Sr2IrCd [Cm], +1.5% biaxial strain in the (001) plane | HSE06 | calculated bandgap 0.00 eV
In<sub>6</sub>Hf [Fm-3m, no. 225] | HSE06 | calculated bandgap 0.00 eV
Co<sub>2</sub>NiGeSi<sub>2</sub> [P4mm, no. 99] | r2SCAN | calculated bandgap 0.00 eV
monoclinic Zn₂Cd₃SeSTe₃ [Cm, No. 8] | optB88-vdW | calculated bandgap 0.56 eV